DFT results

HgS₈Zn₇ (space group Cm, no. 8), neutral interstitial Cu atom, 32-atom cell / DFT (r2SCAN) / maximum displacement of a host atom from its unrelaxed position: 0.819 Å
CaCl₆RbV (space group P312, no. 149), neutral interstitial Ca, 27-atom cell / DFT (r2SCAN) / maximum displacement of a host atom from its unrelaxed position: 0.272 Å
CsNaPb2Br6 (space group R3), neutral Pb vacancy (site 2 of 2), 40-atom cell / DFT (r2SCAN) / maximum displacement of a host atom from its unrelaxed position: 0.853 Å
AgF₆Na₂Sc (space group R3, no. 146), neutral interstitial F, 30-atom cell / DFT (r2SCAN) / maximum displacement of a host atom from its unrelaxed position: 0.945 Å